Computed values

Within Boltzmann equation in r2SCAN, pyrochlore calcium pyrotantalate is found to have a fractional contribution of intermode tunnelling to κ_ph at T = 300 K from the phonon Boltzmann equation in r2SCAN of 19.93 %, a highest-to-lowest directional ratio of lattice thermal conductivity κ_l at 300 K obtained by solving the BTE with r2SCAN force constants of 1.00, a lattice contribution to the thermal conductivity along the least conducting axis at 300 K, calculated by solving the BTE with the r²SCAN functional of 3.25 W/m·K, an average phonon broadening relative to mode frequency at 300 K from the BTE with the r2SCAN functional of 3.54 % and an avg. lattice thermal conductivity (LTC) at 300 K with the r2SCAN meta-GGA of 3.2 W/m·K. Within Boltzmann equation in r2SCAN, tetragonal sodium bismuth double tungstate (NaBiW₂O₈) (I4̄) is found to have a fractional contribution of intermode tunnelling to κ_ph at T = 300 K from the phonon Boltzmann equation in r2SCAN of 34.00 %, a ratio of the largest to the smallest principal lattice thermal conductivity at 300 K calculated with r2SCAN of 1.2, a lowest directional κ_L at 300 K (r2SCAN) of 1.13 W/m·K, a mean phonon Γ/ω (r2SCAN, 300 K) of 5.4 % and an average lattice thermal conductivity at 300 K from the Boltzmann transport equation with r2SCAN of 1.28 W/m·K. monoclinic NbSiTaTe₄ (P2₁) was studied in Boltzmann equation in r2SCAN+rVV10, where its fractional contribution of intermode tunnelling to κ_ph at T = 300 K from the phonon Boltzmann equation in r2SCAN equals 1.00 %, its r2SCAN+rVV10 anisotropy ratio (max/min) of the lattice thermal conductivity at 300 K equals 13.9, its lattice contribution to the thermal conductivity along the least conducting axis at 300 K, calculated by solving the BTE with the r²SCAN functional equals 1.28 W/m·K, its average frequency-normalised phonon broadening at 300 K from r2SCAN including dispersion interactions equals 0.7 % and its average lattice thermal conductivity at 300 K from the Boltzmann transport equation with r2SCAN equals 11.93 W/m·K. ScSbO4 (P21/c) was studied in Boltzmann equation in r2SCAN, where its fractional contribution of intermode tunnelling to κ_ph at T = 300 K from the phonon Boltzmann equation in r2SCAN equals 2.00 %, its highest-to-lowest directional ratio of lattice thermal conductivity κ_l at 300 K obtained by solving the BTE with r2SCAN force constants equals 1.20, its lattice contribution to the thermal conductivity along the least conducting axis at 300 K, calculated by solving the BTE with the r²SCAN functional equals 19.92 W/m·K, its average phonon broadening relative to mode frequency at 300 K from the BTE with the r2SCAN functional equals 1.10 % and its average lattice thermal conductivity at 300 K from the Boltzmann transport equation with r2SCAN equals 21.30 W/m·K. Within Boltzmann equation in r2SCAN+rVV10, hexagonal beryllium selenide (BeSe) (P6₃mc) is found to have a fractional contribution of intermode tunnelling to κ_ph at T = 300 K from the phonon Boltzmann equation in r2SCAN of 0.12 %, a highest-to-lowest directional ratio of lattice thermal conductivity κ_l at 300 K obtained by solving the BTE with r2SCAN force constants of 1.27, a lattice contribution to the thermal conductivity along the least conducting axis at 300 K, calculated by solving the BTE with the r²SCAN functional of 66.05 W/m·K, an average phonon broadening relative to mode frequency at 300 K from the BTE with the r2SCAN functional of 0.18 % and an average lattice thermal conductivity at 300 K (r2SCAN+rVV10) of 78.1 W/m·K. orthorhombic O₆Te₂Th (Pbcn) was studied in Boltzmann equation in r2SCAN+rVV10, where its fractional contribution of intermode tunnelling to κ_ph at T = 300 K from the phonon Boltzmann equation in r2SCAN equals 15.00 %, its average phonon broadening relative to mode frequency at 300 K from the BTE with the r2SCAN functional equals 3.60 % and its average lattice thermal conductivity at 300 K (r2SCAN+rVV10) equals 3 W/m·K. Within Boltzmann equation in r2SCAN, orthorhombic InKPSb₃ (Pnma) is found to have a fractional contribution of intermode tunnelling to κ_ph at T = 300 K from the phonon Boltzmann equation in r2SCAN of 5.55 % and an average phonon broadening relative to mode frequency at 300 K from the BTE with the r2SCAN functional of 1.82 %. Within Boltzmann equation in r2SCAN+rVV10, trigonal Ga₃InS₄ (P3m1) is found to have a fractional contribution of intermode tunnelling to κ_ph at T = 300 K from the phonon Boltzmann equation in r2SCAN of 0.00 %, a r2SCAN+rVV10 anisotropy ratio (max/min) of the lattice thermal conductivity at 300 K of 20.6, a κ_lat along the lowest-conductivity axis (T = 300 K, r2SCAN+rVV10) of 1.27 W/m·K, an average frequency-normalised phonon broadening at 300 K from r2SCAN including dispersion interactions of 0.6 % and an average lattice thermal conductivity at 300 K from the Boltzmann transport equation with r2SCAN of 17.88 W/m·K. Within Boltzmann equation in r2SCAN+rVV10, pyrite-type CdSe₂ is found to have a fractional contribution of intermode tunnelling to κ_ph at T = 300 K from the phonon Boltzmann equation in r2SCAN of 13.00 %, a highest-to-lowest directional ratio of lattice thermal conductivity κ_l at 300 K obtained by solving the BTE with r2SCAN force constants of 1.00, a lattice contribution to the thermal conductivity along the least conducting axis at 300 K, calculated by solving the BTE with the r²SCAN functional of 1.71 W/m·K, an average phonon broadening relative to mode frequency at 300 K from the BTE with the r2SCAN functional of 4.30 % and an average lattice thermal conductivity at 300 K from the Boltzmann transport equation with r2SCAN of 1.71 W/m·K. Within Boltzmann equation in r2SCAN, monoclinic As₂HLa₂P₃Si₂ (P2₁) is found to have a fractional contribution of intermode tunnelling to κ_ph at T = 300 K from the phonon Boltzmann equation in r2SCAN of 4.48 %, a ratio of the largest to the smallest principal lattice thermal conductivity at 300 K calculated with r2SCAN of 2.4, a lowest directional κ_L at 300 K (r2SCAN) of 2.61 W/m·K, a mean phonon Γ/ω (r2SCAN, 300 K) of 1.0 % and an average lattice thermal conductivity at 300 K from the Boltzmann transport equation with r2SCAN of 4.39 W/m·K. chalcopyrite copper indium ditelluride was studied in Boltzmann equation in r2SCAN+rVV10, where its fractional contribution of intermode tunnelling to κ_ph at T = 300 K from the phonon Boltzmann equation in r2SCAN equals 2.00 %, its highest-to-lowest directional ratio of lattice thermal conductivity κ_l at 300 K obtained by solving the BTE with r2SCAN force constants equals 1.02, its lattice contribution to the thermal conductivity along the least conducting axis at 300 K, calculated by solving the BTE with the r²SCAN functional equals 8.02 W/m·K, its average phonon broadening relative to mode frequency at 300 K from the BTE with the r2SCAN functional equals 1.40 % and its average lattice thermal conductivity at 300 K (r2SCAN+rVV10) equals 8.13 W/m·K. Experiment gives it a thermal conductivity of 4.9 W/(m K) (chalcopyrite, 300 K). SrY2O4 (Pnma) was studied in Boltzmann equation in r2SCAN, where its fractional contribution of intermode tunnelling to κ_ph at T = 300 K from the phonon Boltzmann equation in r2SCAN equals 10.63 %, its highest-to-lowest directional ratio of lattice thermal conductivity κ_l at 300 K obtained by solving the BTE with r2SCAN force constants equals 2.45, its lattice contribution to the thermal conductivity along the least conducting axis at 300 K, calculated by solving the BTE with the r²SCAN functional equals 2.93 W/m·K, its mean phonon Γ/ω (r2SCAN, 300 K) equals 2.4 % and its avg. lattice thermal conductivity (LTC) at 300 K with the r2SCAN meta-GGA equals 4.41 W/m·K. In experiments on SrY2O4 (Pnma), the thermal conductivity is 7.6 W/(m K) (polycrystal, 300 K, 98.8% dense, laser flash).